| Compound | Space group | Method | Heat of formation [eV per atom] |
|---|---|---|---|
| cubic ScB12 | - | r²SCAN | -0.23 |
| Zr3TaN2 | #129 | r²SCAN | -1.29 |
| Y3Cu3Sb4 | I-43d | r²SCAN | -0.83 |
| CaBe2N2 | #140 | rev-vdW-DF2 | -1.25 |
| Ca3MgTe4 | #166 | r²SCAN | -1.68 |
| CaCuAl4 | #63 | r²SCAN | -0.28 |
| NbSe2 | #186 | vdW-DF3-opt2 | -0.88 |
| LiHgI3 | #36 | r²SCAN+rVV10 | -0.74 |